Relaxed structures from a DFT study of CFC(O)O adsorbed on Ir(100)

They can include metastable forms and reference structures, such as a clean host or a free molecule. Learned potentials proposed many of the starting structures, and made any amorphous part.

A slab (C2FIr80O2), relaxed in rev-vdW-DF2 with the first 48 atoms held:
85
Lattice="10.9144 0 0 0 10.9144 0 0 0 25" pbc="T T F"
Ir 0 0 6
Ir 2.729 0 6
Ir 5.457 0 6
Ir 8.186 0 6
Ir 0 2.729 6
Ir 2.729 2.729 6
Ir 5.457 2.729 6
Ir 8.186 2.729 6
Ir 0 5.457 6
Ir 2.729 5.457 6
Ir 5.457 5.457 6
Ir 8.186 5.457 6
Ir 0 8.186 6
Ir 2.729 8.186 6
Ir 5.457 8.186 6
Ir 8.186 8.186 6
Ir 1.364 1.364 7.929
Ir 4.093 1.364 7.929
Ir 6.822 1.364 7.929
Ir 9.55 1.364 7.929
Ir 1.364 4.093 7.929
Ir 4.093 4.093 7.929
Ir 6.822 4.093 7.929
Ir 9.55 4.093 7.929
Ir 1.364 6.822 7.929
Ir 4.093 6.822 7.929
Ir 6.822 6.822 7.929
Ir 9.55 6.822 7.929
Ir 1.364 9.55 7.929
Ir 4.093 9.55 7.929
Ir 6.822 9.55 7.929
Ir 9.55 9.55 7.929
Ir 0 0 9.859
Ir 2.729 0 9.859
Ir 5.457 0 9.859
Ir 8.186 0 9.859
Ir 0 2.729 9.859
Ir 2.729 2.729 9.859
Ir 5.457 2.729 9.859
Ir 8.186 2.729 9.859
Ir 0 5.457 9.859
Ir 2.729 5.457 9.859
Ir 5.457 5.457 9.859
Ir 8.186 5.457 9.859
Ir 0 8.186 9.859
Ir 2.729 8.186 9.859
Ir 5.457 8.186 9.859
Ir 8.186 8.186 9.859
Ir 1.364 1.366 11.81
Ir 4.104 1.353 11.829
Ir 6.822 1.369 11.828
Ir 9.539 1.352 11.829
Ir 1.364 4.093 11.814
Ir 4.086 4.093 11.805
Ir 6.822 4.093 11.808
Ir 9.557 4.093 11.805
Ir 1.364 6.826 11.824
Ir 4.09 6.824 11.817
Ir 6.822 6.817 11.821
Ir 9.554 6.824 11.817
Ir 1.364 9.543 11.817
Ir 4.102 9.554 11.832
Ir 6.821 9.556 11.823
Ir 9.541 9.554 11.832
Ir 0.022 0.002 13.637
Ir 2.707 0.002 13.637
Ir 0.001 2.732 13.637
Ir 2.728 2.732 13.637
Ir 5.452 2.749 13.631
Ir 8.191 2.749 13.631
Ir 5.45 5.439 13.632
Ir 8.193 5.439 13.632
Ir 0 5.454 13.636
Ir 2.729 5.455 13.636
Ir 2.732 8.18 13.644
Ir 10.912 8.18 13.644
Ir 5.377 0.012 13.7
Ir 8.266 0.012 13.7
Ir 5.465 8.175 13.705
Ir 8.178 8.175 13.705
O 6.822 10.801 15.228
C 6.822 8.346 15.269
C 6.816 9.647 16.037
F 6.823 7.318 16.172
O 6.806 9.756 17.228

A slab (C2FIr80O2), relaxed in rev-vdW-DF2 with the first 48 atoms held:
85
Lattice="10.9144 0 0 0 10.9144 0 0 0 25" pbc="T T F"
Ir 0 0 6
Ir 2.729 0 6
Ir 5.457 0 6
Ir 8.186 0 6
Ir 0 2.729 6
Ir 2.729 2.729 6
Ir 5.457 2.729 6
Ir 8.186 2.729 6
Ir 0 5.457 6
Ir 2.729 5.457 6
Ir 5.457 5.457 6
Ir 8.186 5.457 6
Ir 0 8.186 6
Ir 2.729 8.186 6
Ir 5.457 8.186 6
Ir 8.186 8.186 6
Ir 1.364 1.364 7.929
Ir 4.093 1.364 7.929
Ir 6.822 1.364 7.929
Ir 9.55 1.364 7.929
Ir 1.364 4.093 7.929
Ir 4.093 4.093 7.929
Ir 6.822 4.093 7.929
Ir 9.55 4.093 7.929
Ir 1.364 6.822 7.929
Ir 4.093 6.822 7.929
Ir 6.822 6.822 7.929
Ir 9.55 6.822 7.929
Ir 1.364 9.55 7.929
Ir 4.093 9.55 7.929
Ir 6.822 9.55 7.929
Ir 9.55 9.55 7.929
Ir 0 0 9.859
Ir 2.729 0 9.859
Ir 5.457 0 9.859
Ir 8.186 0 9.859
Ir 0 2.729 9.859
Ir 2.729 2.729 9.859
Ir 5.457 2.729 9.859
Ir 8.186 2.729 9.859
Ir 0 5.457 9.859
Ir 2.729 5.457 9.859
Ir 5.457 5.457 9.859
Ir 8.186 5.457 9.859
Ir 0 8.186 9.859
Ir 2.729 8.186 9.859
Ir 5.457 8.186 9.859
Ir 8.186 8.186 9.859
Ir 1.363 1.375 11.838
Ir 4.098 1.354 11.807
Ir 6.819 1.358 11.807
Ir 9.562 1.378 11.827
Ir 1.35 4.093 11.829
Ir 4.094 4.093 11.811
Ir 6.823 4.093 11.806
Ir 1.363 6.811 11.838
Ir 4.098 6.832 11.807
Ir 6.819 6.828 11.807
Ir 9.562 6.808 11.827
Ir 1.373 9.55 11.814
Ir 4.09 9.55 11.816
Ir 6.818 9.55 11.811
Ir 9.543 9.55 11.804
Ir 9.567 4.093 11.857
Ir 2.738 0.004 13.643
Ir 5.457 -0.001 13.634
Ir 5.462 2.725 13.631
Ir 8.15 2.723 13.634
Ir 5.462 5.461 13.631
Ir 8.15 5.463 13.634
Ir 2.738 8.182 13.643
Ir 5.457 8.187 13.634
Ir 8.179 8.19 13.635
Ir 10.913 8.218 13.63
Ir 8.179 10.911 13.635
Ir 10.913 10.882 13.63
Ir 10.87 2.637 13.731
Ir 2.746 2.746 13.697
Ir 2.746 5.44 13.697
Ir 10.87 5.549 13.731
C 2.275 4.093 15.194
C 0.777 4.093 15.564
O 0.176 2.959 15.77
O 0.176 5.226 15.77
F 3.026 4.093 16.339
